## Mg16Tb2Mn7 (space group Amm2, No. 38)
DFT (PBE) results
lattice parameter along the a axis: 4.820 Å
b-axis length: 14.34 Å
length of lattice vector c: 15.36 Å

## ScMnCo (space group Amm2, No. 38)
DFT (PBE) results
remark: doubtful
lattice parameter along the a axis: 8.253 Å
b-axis length: 4.876 Å
length of lattice vector c: 8.258 Å
calculated density: 6.349 g/cc
mean NN distance: 2.522 Å
shortest Mn–neighbor distance in the first coordination shell: 2.358 Å

## Ge9Si (space group R3m), +1% uniaxial strain along [11-20]
DFT-LDA results
lattice parameter along the a axis: 3.960 Å
length of lattice vector c: 48.33 Å
calculated density: 5.142 g/cc
mean NN distance: 2.416 Å
shortest Si–neighbor distance in the first coordination shell: 2.382 Å
distance from silicon to the furthest atom in its first coordination sphere: 2.418 Å

## ZrTaC2 (space group R-3m, No. 166)
DFT-LDA results
lattice parameter along the a axis: 3.196 Å
length of lattice vector c: 15.74 Å
calculated density: 10.60 g/cc
mean NN distance: 2.244 Å
shortest Ta–neighbor distance in the first coordination shell: 2.223 Å
distance from tantalum to the furthest atom in its first coordination sphere: 2.223 Å

## W3MoS7Te, sheet
r2SCAN meta-GGA results
lattice parameter along the a axis: 3.231 Å
b-axis length: 11.13 Å
mean NN distance: 2.430 Å
thickness d from the bottommost to the topmost atom: 3.610 Å
shortest Mo–neighbor distance in the first coordination shell: 2.401 Å
distance from molybdenum to the furthest atom in its first coordination sphere: 2.421 Å

## InGaZnO4 (indium gallium zinc oxide) (space group R3m, No. 160)
DFT (PBEsol) results
lattice parameter along the a axis: 3.318 Å
length of lattice vector c: 25.80 Å
calculated density: 6.359 g/cc
mean NN distance: 1.985 Å
shortest Zn–neighbor distance in the first coordination shell: 1.971 Å
distance from zinc to the furthest atom in its first coordination sphere: 1.996 Å
experimental value: InGaZnO4 (amorphous): density = 5.9 g/cm³ (film, X-ray reflectivity)

## Sr2BiAsO6 (space group I4/m, No. 87), -3% biaxial strain parallel to (001)
DFT (PBE) results
lattice parameter along the a axis: 5.619 Å
length of lattice vector c: 8.587 Å
calculated density: 6.800 g/cc
mean NN distance: 2.057 Å
shortest O–neighbor distance in the first coordination shell: 1.844 Å
distance from oxygen to the furthest atom in its first coordination sphere: 1.940 Å

## ZnCrNiO4 (space group Imma, No. 74)
PBE+U results
lattice parameter along the a axis: 5.903 Å
b-axis length: 5.937 Å
length of lattice vector c: 8.475 Å